First-principles data

## Pd/Si-terminated Fe2P-type Pd2Si(0001) with one adsorbed C atom per cell, cut with its top layer 1.75 Å above the next (Pd/Si) layer, termination variant 1, 145 Å² surface cell
r²SCAN results
mean Pd-C bond length at the interface with the substrate, added-atom bonds only: 2.37 Å
mean Si-C bond length at the interface with the substrate, added-atom bonds only: 1.88 Å